Calculated properties

Compound & Symmetry & Theory & Onset of strong absorption (10 per μm) [eV] & Reflectance at 589 nm [%] & Refractive index at 589 nm & Extinction coefficient at 589 nm & Refractive index at 193 nm & Extinction coefficient at 193 nm \\
\hline
Ag3Sc2AlO6 & C2/m & r2SCAN+rVV10 & 3.195 & 18.48 & 2.508 & 0.000 & 1.402 & 0.982 \\
Sn2SeS & Pm & DFT (PBEsol) & 1.146 & 55.17 & 4.364 & 3.188 & 1.063 & 1.937 \\
Sr2Ga2TaNbO10 & P-1 & hybrid DFT (HSE06) & 5.613 & 9.954 & 1.922 & 0.000 & 2.254 & 1.025 \\
SrScAgTe3 & Cmcm & hybrid DFT (HSE06) & 2.206 & 32.52 & 3.617 & 0.354 & 1.850 & 1.927 \\